tetragonal FeGa2Te4 (#111), +2% biaxial strain in the (001) plane by SCAN -> largest spin moment on one atom 3.291 μB
trigonal FeNi3Si2 (#164), on the lattice of PdNi3Si2 by PBE -> mean distance to the nearest neighbour 2.389 Å, mean distance from the Fe site to its 14 nearest neighbours 2.641 Å